formula & space group & functional & result \\
\hline
Y6Co2Pd & Immm & r2SCAN meta-GGA & ρλ along the worst axis 45.6 ×10⁻¹⁶ Ω m²; spin polarization of the current -6 % \\
Ca8GaAl2 & C2/m, #12 & r2SCAN meta-GGA & ρλ along the worst axis 135 ×10⁻¹⁶ Ω m²; spin polarization of the current 57 % \\
Cr4RhIr7 & P-1, #2 & r2SCAN meta-GGA & ρλ along the worst axis 15.7 ×10⁻¹⁶ Ω m²; spin polarization of the current -3 % \\
NaLi4Pa3Se8 & R-3m, #166 & r2SCAN meta-GGA & ρλ along the worst axis 124 ×10⁻¹⁶ Ω m²; spin polarization of the current 100 % \\
CaMg6Si2 & P4/mmm & r2SCAN meta-GGA & ρλ along the worst axis 18.1 ×10⁻¹⁶ Ω m² \\
CoZnIn & Pmmm, #47 & r2SCAN meta-GGA & ρλ along the worst axis 56.3 ×10⁻¹⁶ Ω m² \\
La2Ni2Zn & Cmmm & r2SCAN meta-GGA & ρλ along the worst axis 20.1 ×10⁻¹⁶ Ω m² \\
SrCuAuSi2 & I-4m2, #119 & r2SCAN meta-GGA & ρλ along the worst axis 15.5 ×10⁻¹⁶ Ω m² \\